Compound & Space group & System & Theory & Remark & Result \\
\hline
LiCu$_{3}$ & #221 & +3.6% shear strain between [110] and [001] & rev-vdW-DF2 & - & strain energy per atom 2.700 meV atom⁻¹; shearing stress 2.109 GPa \\
SC16 GaAs & - & - & WC & doubtful: it includes the strain energy of another functional's geometry & relative energy vs. the sphalerite-type polymorph 116.8 meV atom⁻¹ \\
Rb$_{5}$LiSOTe & #99 & - & r2SCAN meta-GGA & - & ΔH$_{f}$ -1.23 eV per atom \\
ScLiSTe & R-3m & - & HSE06 hybrid DFT & - & calculated VBM–CBM gap 2.21 eV \\
BaCd$_{2}$AuZn & #107 & - & PET-MAD-S 1.6 (machine-learned potential) & - & lowest zone-centre optic mode frequency (negative when imaginary) 62.84 cm-1 \\
Ga$_{3}$NPAs & #156 & at 15 GPa & r2SCAN meta-GGA & - & mean atomic volume 15.9 Å3/atom \\
YAlF6 & Fm-3m & - & PET-MAD-S 1.6+D3(BJ) (machine-learned potential) & - & Hill-averaged shear modulus G$_{H}$ 43.24 GPa; isotropic Young's modulus in the Voigt–Reuss–Hill (VRH) scheme 113.0 GPa; elastic stiffness constant C$_{11}$ 253.4 GPa; elastic stiffness constant C$_{12}$ 19.25 GPa; elastic stiffness constant C$_{44}$ 18.83 GPa; Poisson's ratio (Voigt–Reuss–Hill average) 0.306 \\
Sn$_{2}$Si$_{7}$C & #160 & +1.5% biaxial strain in the (0001) plane & HSE06 hybrid DFT & - & calculated VBM–CBM gap 0.00 eV \\
In$_{2}$Ga$_{3}$N$_{4}$Sb & #160 & - & DFT (PBEsol) & - & mean atomic volume 16.0 Å3/atom \\
Ba$_{3}$Ca$_{3}$SeS$_{5}$ & #8 & - & DFT (PBEsol) & - & ΔH$_{f}$ -2.12 eV per atom \\
La4Pd2Zn2BC & I4/mmm & - & DFT (PBEsol) & - & D$_{calc}$ 6.828 g/cc; average nearest-neighbor distance ⟨d$_{NN}$⟩ 2.469 Å; unit-cell parameter a 7.491 Å; c 7.991 Å; mean bond length between the Pd site and its 2 nearest neighbours 1.998 Å \\
AuCuSi & #216 & - & r2SCAN meta-GGA & - & ΔH$_{f}$ 0.03 eV per atom \\
BaCoCuP$_{2}$ & #119 & - & PBEsol+DMFT & - & maximum PM-phase persistent d-shell moment 0.317 Bohr magnetons; max. d-shell μ$_{inst}$ 1.450 Bohr magnetons; m*/m$_{band}$ 1.286 \\
ZnIn$_{2}$TiO$_{6}$ & #146 & -3% uniaxial strain along [0001] & r2SCAN meta-GGA & - & strain energy per atom 5.164 meV atom⁻¹; σ (uniaxial, tension positive) -4.859 GPa \\
TlCoF$_{6}$ & #148 & - & DFT (PBEsol) & - & bulk elastic modulus 24 GPa \\
Cs$_{2}$AgBiCl$_{6}$ double perovskite & #225 & -1.6% biaxial strain in the (001) plane & r2SCAN meta-GGA & - & ε$_{∞}$ (isotropic average) 3.837; static refractive index n(0) averaged over directions 1.959; n$_{e}$ − n$_{o}$ -0.037 \\